| Compound | Space group | System | Theory | Result |
|---|---|---|---|---|
| FeSn2F6 (iron tin fluoride) | P2_1/c | - | r²SCAN+U | energy above the convex hull 35 meV atom⁻¹; theoretical density 3.96 g/cc; formation energy with SOC -2.418 eV/atom |
| Sc-Pd-Au compound Sc2Pd9Au | P4/mmm | - | DFT (r2SCAN) | elastic constant C11 200 GPa; elastic constant C12 151 GPa; elastic constant C13 141 GPa; elastic constant C33 207 GPa; elastic constant C44 75.9 GPa; elastic constant C66 88.2 GPa |
| BaMgSbH | P3m1 | - | r²SCAN with spin–orbit coupling | valence-band split-off energy 0.51 eV; valence-band spin splitting Δv 0.00 meV; linear-in-k valence-band spin-splitting parameter 0.14 eV Å; spin splitting of the conduction band 16 meV |
| ordered PbZr0.5Ti0.5O3 | P4mm | - | DFT (r2SCAN) | average atomic basin volume of lead from Bader analysis 20.4 Å3; average atomic basin volume of zirconium from Bader analysis 10.3 Å3; average atomic basin volume of titanium from Bader analysis 7.1 Å3; average atomic basin volume of oxygen from Bader analysis 13.1 Å3 |
| Ir5Zn2GeB2 | P4/mbm | 193Ir Mössbauer spectrum | DFT (r2SCAN) | average isomer shift relative to Ir metal -0.88 mm/s |
| Ta-Ni-Zn compound TaNi6Zn | P-6m2 | - | DFT (r2SCAN) | Drude plasma frequency 2.54 eV; root mean square (RMS) electron velocity on the Fermi surface 2.86 ×10⁵ m/s; ρ·λ 23.8 ×10⁻¹⁶ Ω m²; minimum plasma energy ħω_p 2.22 eV; maximum plasma frequency 3.08 eV; electrical resistivity times electron mean free path (ρ·λ) for transport along the best axis 14.5 ×10⁻¹⁶ Ω m² |
| CaLaCoO4 | I4mm | - | r²SCAN+U | minimum Co–O interatomic distance 1.88 Å; minimum La–O interatomic distance 2.32 Å; minimum Ca–O interatomic distance 2.36 Å |
| Al4(P2S6)3 | C2 | - | r²SCAN+rVV10 | in-plane conduction-band effective mass 0.51 m0; m*_DOS (electrons) 1.6 m0; effective density of states at the conduction band edge at 300 K 5e+19 cm^-3; splitting between the lowest and second-lowest conduction bands 0.01 eV; mh* 1.4 m0; mh* (∥ layers) 0.96 m0 |